tetragonal CsRbPaO4 [I4mm] | r2SCAN | DOS at EF: 0.23 per eV per atom
tetragonal BaIn2Te4 [P4/nbm] | r²SCAN+SOC | spin-orbit-induced spin splitting in the valence band: 0.00 meV | coefficient α of the SOC-induced valence-band spin splitting: 0.00 eV Å | spin splitting of the conduction band: 0.00 meV | linear spin-splitting coefficient of the conduction band: 0.00 eV Å
monoclinic Ca2Cu2Al3 [C2/m] | r2SCAN | width of the photon-energy range with hyperbolic dispersion: 0.00 eV | average interband ε₂ between 800 and 2500 nm: 27
monoclinic ZnTiAs2O6 [Cm] | r²SCAN shifted to the HSE06 gap | direct optical absorption onset E_onset at 1 μm⁻¹: 4.36 eV | calculated absorption threshold measured from the band-gap energy: 0.21 eV | direct optical absorption onset E_onset at 10 μm⁻¹: 4.49 eV | direct optical absorption coefficient α at λ = 589 nm: 0.00 per μm | ideal solar cell efficiency for a 0.5 μm thick absorber with direct absorption only: 0.0 %
tetragonal Ca2Ni3RhGe4 [P-4m2] | r2SCAN | calculated E_gap: 0.00 eV
Li3Hg2PtO6 [C2/m] | r2SCAN | calculated E_gap: 0.00 eV
orthorhombic Co3Pt [Imm2] | r2SCAN | elastic tensor component C11: 357 GPa | elastic tensor component C12: 146 GPa | elastic tensor component C13: 194 GPa | elastic tensor component C22: 416 GPa | elastic tensor component C23: 123 GPa | elastic tensor component C33: 368 GPa
tetragonal ZrCo2Ni4 [I4/mmm] | r2SCAN | formation energy: -0.19 eV atom⁻¹